Sn₉Si₂C [P3m1, no. 156], -2.4% uniaxial strain along [1-100], other dimensions held by MS-B86bl => theoretical electronic band gap 0.00 eV
calcium oxide by r2SCAN => hole effective mass m_h* harmonically averaged over directions 0.881 m0
carbon dioxide [R3̄m, no. 166] by r²SCAN+D3(BJ) => K_0 9 GPa [measured: CO2 (I, Pa-3): bulk modulus = 6.1 GPa]
C₉H₇As₃ [P1̄, no. 2] by rVV10 => volume per atom 13.6 Å^3/atom
ScNiCuAl [P3̄m1, no. 164] by PBEsol => volume per atom 14.6 Å^3/atom
rubidium calcium hydride [Pm3̄m, no. 221], +1.6% biaxial strain in the (001) plane by PBEsol => strain energy per atom 1.508 meV per atom, ⟨σ_∥⟩ (tension positive) 0.937 GPa
BaNiSn2 [Cmcm] by SevenNet-l3i5 (machine-learned potential) => volume per atom 26.9 Å^3/atom
nickel titanate [R3, no. 146] by rigid-ion Morse (force field) => VRH shear modulus G 72.80 GPa, aggregate Young's modulus Y (VRH) 191.5 GPa, energy relative to the R32 ordering with 88% unlike pairs 53.04 meV per atom, ν_H 0.315, polycrystalline longitudinal sound velocity 7.402 km s⁻¹, polycrystalline shear wave velocity 3.846 km s⁻¹
Rb₂TaBr₆ [Fm3̄m, no. 225] by PET-MAD-S 1.6 (machine-learned potential) => VRH shear modulus G 7.35 GPa, aggregate Young's modulus Y (VRH) 18.70 GPa, c11 19.71 GPa, c12 10.63 GPa, c44 10.16 GPa, ν_H 0.272
TiFe₂In [P4/mmm, no. 123], spins up-down-up-down by r2SCAN (remark: doubtful) => energy referenced to the calculation started from parallel spins 161.4 meV per Fe atom
BaMgCu₂P₂ [P3̄m1, no. 164], +1.5% biaxial strain in the (10-10) plane by SevenNet-0 (machine-learned potential) => volume per atom 19.3 Å^3/atom
orthorhombic iron disulfide, +2.4% uniaxial strain along [010], other dimensions held by optB88-vdW (remark: doubtful) => hole effective mass m_h* harmonically averaged over directions 0.895 m0
Cs2GeTe2 [Ibam] by r2SCAN (remark: doubtful) => average electron effective mass 1.14 m0
InScN₂ [P3̄m1, no. 164], P-3m1 order with 25% unlike pairs by revM06 => theoretical electronic band gap 3.17 eV
LiSn₂Cl₅ [P1, no. 1], +3% biaxial strain in the (001) plane, other dimensions held by HSE12 => theoretical lowest direct bandgap 3.830 eV
NbNi [Pmma, no. 51], +1.2% uniaxial strain along [001] by PET-OMat-S (machine-learned potential) => volume per atom 14.5 Å^3/atom